Computed values

We ran r2SCAN on the (10-12) surface of Ti2CrC3 (P63/mmc) and found that its E_vac − EF is 4.8 eV.

When the (211) surface of CoRu3Si4 (Im-3m) is calculated with r2SCAN, the E_vac − EF is 4.8 eV.

When the (211) surface of Zr2Ge (I4/mcm) is calculated with r2SCAN, the E_vac − EF is 4.0 eV.

We ran r2SCAN on a (120) slab of Ti₉O₂N₈ (P-1) and found that its E_vac − EF is 2.8 eV.

We ran r2SCAN on a (001) slab of MnRhPdIn (P2₁/m) and found that its E_vac − EF is 4.6 eV.

When a (01-14) slab of Pd₃Au₃Zn₂Al₄ (P-3m1) is calculated with r2SCAN, the E_vac − EF is 4.8 eV.

We ran r2SCAN on a (001) slab of Ta₈Re₄Au₃ (I4/mmm) and found that its E_vac − EF is 5.0 eV.

When the (0001) surface of Zr12C8S5 (R3m) is calculated with r2SCAN, the E_vac − EF is 6.7 eV.